DFT results

Bi₂PbS₄ in R3̄m, no. 166; PET-OMAD-S (machine-learned potential) (remark: doubtful: it includes the strain energy of another functional's geometry); formation energy: -0.43 eV/atom
PtZn₃ in Pmmn, no. 59; r2SCAN; formation energy: -0.42 eV/atom
MnNi₂Sc₃ in P4/mmm, no. 123; HSE06 (remark: doubtful: it includes the strain energy of another functional's geometry); formation energy: -0.34 eV/atom
BaPtGa3 in I4mm; r2SCAN+D3(BJ)+SOC (remark: doubtful: it includes the strain energy of another functional's geometry); formation energy: -0.69 eV/atom